First-principles data

crystal & symmetry & case & method & remark & surface energy per unit area [J/m2] \\
\hline
ZrGeSi & Cmcm & (021) slab & r2SCAN & - & 1.23 \\
CaTaN2 & R-3m & (10-14) surface & r2SCAN & - & 0.98 \\
MgGa$_2$GeN$_4$ & I$\bar{4}$ & (102) slab & r2SCAN & - & 1.97 \\
BiAsSe$_2$S & R3m & (01$\bar{1}$8) slab & r2SCAN+rVV10 & perhaps lowered by a distortion & 0.30 \\